First-principles data

* rhombohedral Pd1 Pt2 Y4 (R-3m, #166): r²SCAN shear elastic modulus 29.5 GPa, Young's modulus E 79.9 GPa, Poisson's ratio 0.35, ρ 8.53 g/cm³, B 91.4 GPa, universal elastic anisotropy index 0.33